Simulation summary

Calculations on ZrN (space group Fm-3m) (fully relaxed (111)[-1-12] shear deformation) with RPBE (remark: past the first instability in r2SCAN) yield a τ_true(γ = 21%) of 22.7 GPa, a τ_true(γ = 24.5%) of 22.4 GPa and a τ_true(γ = 28%) of 20.9 GPa. With rev-vdW-DF2, we obtain for Sn_6 on fully CH3-terminated Si(111) (one CH3 on each top Si atom) (unreacted with the surface) (remark: the same calculation in r2SCAN+rVV10 missed its lab check) an energy of the heaped or upright form relative to the flat-lying form of -1.32 eV. With PBEsol on r2SCAN geometries, we obtain for Cr migration by the vacancy mechanism in ZrB2 (space group P6/mmm) (on Zr's site, paired with a vacancy of Zr) (remark: the same calculation in r2SCAN missed its lab check; may not be converged with the cell's size) an activation energy for diffusion with a frozen-in vacancy concentration of 5.02 eV. Calculations on the etch step (*Ge)2(*GeH)Ge(SH) + HF(g) + HF(g) → (*Ge)(*GeH)GeF(SH) + *GeH + HF(g) (HF breaking the Ge-Ge back bond, with a second HF as the proton's relay) on Ge(100)-(2×1), with one SH and one H on each dimer, and every SH on the same side of the row (at a site where one Ge atom starts bonded to S at 2.26, Ge at 2.45, Ge at 2.46, Ge at 2.50 Å, 1.28 nm² cell) with RPBE//r2SCAN+rVV10 (remark: not checked against measurements; a better way to the gas may need less) yield a product desorption energy of 0.09 eV. Calculations on a Ga atom (bonded to 4 O; 3.35 Å from the defect) at an O vacancy with one H 2.1 Å away (charge -1; as H on metal; the missing O was bonded to 3 Ga; the metals nearest to the vacant site are Ga at 1.7 Å, In at 1.7 Å, Ga at 2.7 Å, Ga at 3.3 Å and Ga at 3.4 Å) in amorphous In-Ga oxide (In:Ga = 1:1) with HSE06 on r2SCAN geometries (remark: such values missed their lab check; a learned potential made the glass; metals trap two of the electrons, and in HSE06 such forms are almost never as stable as charge +1; includes a lasting rearrangement of the glass) yield a C_Q(⁷¹Ga) of 23.0 MHz. With r2SCAN+rVV10, we obtain for an unsupported 8-cation-layer Hf0.5Zr0.5O2 (112) slab cleaved from the tetragonal P42/nmc phase (top and bottom each with 1 replacement(s) of one O by 2 F per 37 Å² cell, alternating atomic layers of Hf and Zr, (hkl) in the 3.6 × 3.6 × 5.2 Å setting) (remark: not checked against measurements; it may have no barrier to the lower form; only metastable) an ECoN in cation layer 7 (numbered from the side with the higher vacuum level) of 6.1 and an ECoN in cation layer 8 (numbered from the side with the higher vacuum level) of 5.6. With harmonic transition-state theory on r2SCAN+rVV10//rev-vdW-DF2, we obtain for the reaction Sc(N(CH3)2)2* → Sc(CH3NCH2)(N(CH3)2)* + H* on Sc/Si-terminated ScSi(010) (axes c < a < b) (remark: the same calculation in rev-vdW-DF2 missed its lab check on barriers; the barrier may be too low, as DFT didn't follow the whole path) a log10(k1/s⁻¹), forward step, T = 200 °C of 7.3, a log10(k1/s⁻¹), forward step, T = 300 °C of 8.3, a log10(k1/s⁻¹), forward step, T = 400 °C of 9.0 and a base-10 logarithm of the per-site reverse rate constant in s⁻¹ at 300 °C and unit coverages of 2.1. Calculations on Ge on La's site next to Si on La's site in hexagonal La2O3 (space group P-3m1) (charge 0, C1 but nearly Cs symmetry) with r2SCAN yield an average distance between the defect Si atom and 4 neighboring O atoms of 1.657 angstrom and a total magnetic moment (spin contribution) of 0 Bohr magnetons. Calculations on Ga substituting for Si near the a-SiO2/a-InGaZnO4 interface (site in the amorphous SiO2 film, 1.0 Å off interface 2, CN = 4 (O)) with HISS (remark: one site in one model; shallow levels aren't counted) yield an equilibrium charge state for EF = E_VBM of a-InGaZnO4 of 1 e and a thermodynamically stable charge state for EF at the a-InGaZnO4 CBM of -1 e. With r2SCAN-D4/SMD//B3LYP-D4, we obtain for Si–Ge bond cleavage in Si(OH)F2-GeH3 (a cluster model of SiGe) by F⁻ in aqueous solution (3 added explicit waters, c(etchant) = 1 mol/L, along the associative path) (remark: this method missed its lab check; ωB97M-V's barriers for Ge and SiGe are far above those from measured etch rates) a ΔG‡(25 °C, largest rise from reactants or any earlier minimum) of 47.1 kJ mol⁻¹ and a log10 of the Eyring rate constant per bond (s⁻¹) at 25 °C and 1 M etchant of 4.5. With PBEsol on rescaled r2SCAN geometries, we obtain for a F interstitial defect (F_i) in Ti5Si3 (space group P6_3/mcm) (lowest-energy site, F coordinated by 6 Ti, relative to gas-phase F2) (remark: not checked against measurements) a heat of solution without zero-point correction of -3.94 eV and a heat of solution with the ZPE correction calculated in r2SCAN of -3.93 eV. Calculations on an O atom (neighbours In at 2.05 Å (which has 5 O), In at 2.13 Å (6 O), In at 2.17 Å (6 O)) in a-In-Ga-O (cation ratio In:Ga = 2:1) (defect-free quenched configuration #6) with r2SCAN ΔSCF (remark: not checked against measurements; a learned potential made the glass) yield an oxygen 1s core-level binding energy minus its mean value in the film without defects of -0.23 eV.